DFT results

Compound  Space group  Case  Functional  Result
Zr4GaB  P4/mcc, #124  -  v2-sregTM  DOS near E_F (about ±0.4 eV) 1.068 states/eV per atom
CaMoN2  Pmmn, #59  -  HSE06  calculated VBM–CBM gap 0.00 eV
In2Ga5P5Sb2  R3m, #160  at 1.5 GPa  SG4  average volume per atom 23.3 A^3/atom
gadolinium pyrosilicate  C2/m, #12  -  PBEsol  Debye temperature from elastic constants 436.3 K
AgRa2ReO6  Fm-3m, #225  -  PBEsol  Voigt–Reuss–Hill shear modulus 27.86 GPa; modulus of elasticity (Hill average) 76.67 GPa; stiffness matrix element C11 138.7 GPa; stiffness matrix element C12 85.23 GPa; stiffness matrix element C44 28.63 GPa
Y3IrAl3SnGe  P-6  +1.5% uniaxial strain along [11-20]  HISS  calculated VBM–CBM gap 0.00 eV
BeMg3TeS3  Amm2  -  PBEsol  directional harmonic mean hole mass ⟨1/m_h*⟩⁻¹ 0.460 mₑ; Voigt–Reuss–Hill shear modulus 20.16 GPa; modulus of elasticity (Hill average) 54.14 GPa; median photon energy of the optical transitions 6.128 eV; Poisson's ratio (Hill) 0.343
O1-nickel dioxide  P-3m1, #164  +1.5% uniaxial strain along [0001]  HSE06+D3  CBM effective mass 0.87 mₑ